With optB88-vdW, we obtain for the Ag3In(100) surface (C2/m, No. 12) (15.1 Å film) (remark: doubtful: it includes the strain energy of another functional's geometry) a surface formation energy of 0.8 J/m2. Calculations on the ordered Mg0.5Cd0.5S(11-20) surface (R3m, No. 160) (8.1 Å film) with HSE06@PBE yield an electron affinity (EA) of 3.6 eV. With DFT-PBE, we obtain for the ordered Ge0.75Si0.25(11-20) surface (P3m1, No. 156) (5.9 Å film, hydrogen-capped) a calculated VBM–CBM gap of 2.0 eV. With DFT-PBE, we obtain for the CoNi2Al3(010) surface (Cmmm, No. 65) (18.4 Å film) a ⟨d_NN⟩ of 2.467 Å, a slab thickness between the outermost nuclei of 16.47 Å and a shortest interatomic distance d_min of 2.418 Å. With PBE+D3, we obtain for a neutral vacancy on the C sublattice (site 3 of 6) in SnSi5C6 (P3m1, No. 156) (48-atom cell) (remark: doubtful: the moment doesn't fit the electron count, so bands are partly filled on this k-mesh) a calculated largest energy gap near the Fermi level of 0.574 eV and a calculated E_gap (HOMO-LUMO) of 0.000 eV. With DFT (LDA), we obtain for the (010) surface of CoNiGe2 (Pmc21) (6.0 Å film) a work function Φ of 4.4 eV. With DFT (LDA), we obtain for a neutral Si vacancy in Ge2SiN4 (P21/m) (28-atom cell) an average outward displacement of the defect's nearest neighbors of 0.057 Å and a displacement d_max of the most displaced host atom of 0.277 Å. Calculations on neutral antisite Sb on the Te sublattice (next to 2 Bi and 1 Sb) in a sheet of Bi2InSbTe6 (20-atom cell, from the pure elements) with PET-OMat-S (machine-learned potential) yield a formation enthalpy of 1.0 eV. With HSE06@PBE, we obtain for calcium fluoride (CaF2) (Fm-3m, No. 225) a calculated largest energy gap near the Fermi level of 9.233 eV and a calculated E_gap (HOMO-LUMO) of 9.233 eV. In the lab, it shows a band gap of 12.0 eV (fluorite). Calculations on ordered ScAl1.5Ga0.5 (R-3m, No. 166) with DFT-PBE yield an electronic DOS in a window of about ±0.4 eV centered on the Fermi energy of 0.523 states/eV per atom. With MACE-MPA-0+D3(BJ) (machine-learned potential), we obtain for ScGe2NbO8 (I-4m2, No. 119) a volume per atom of 11 Å^3/atom. Calculations on a neutral Ga-on-In antisite in InGaSe2 (P63mc) (32-atom cell) with PBE+D3(BJ) yield an average outward displacement of the defect's nearest neighbors of -0.144 Å and a displacement d_max of the most displaced host atom of 0.170 Å.